crystal, symmetry, system, functional, result
ZnS, P3m1, electrons, r2SCAN+SOC, thermoelectric power (TEP) at 300 K with doping of 1e+18 per cubic centimetre -288 uV/K; thermoelectric power (TEP) at 300 K with doping of 1e+19 per cubic centimetre -116 uV/K; thermoelectric power (TEP) at 300 K with doping of 1e+20 per cubic centimetre -31 uV/K
tetragonal Fe2NiAu, "P4/mmm, No. 123", 197Au Mössbauer resonance, r²SCAN, quadrupole splitting ΔE_Q of Au -0.54 mm/s; V_zz(Au) -5.04 ×10²¹ V/m²; gold electric field gradient (EFG) asymmetry parameter 0.00